Calculated properties

Compound  Case  Theory  Remark  C_Q (e²qQ/h) of ⁶⁷Zn [MHz]  Asymmetry η<sub>Q</sub> of the quadrupole coupling tensor
InGaZnO<sub>4</sub> (amorphous, quench rate = 3 K/ps)  Zn atom (bonded to 4 O; 2.41 Å from the defect) at interstitial H (charge +1; as a hydroxyl; nearest metals Zn at 2.4 Å, In at 2.6 Å, In at 2.7 Å, Zn at 2.9 Å and Zn at 3.0 Å)  r2SCAN meta-GGA  such values missed their lab check; a learned potential made the glass  14.8  0.71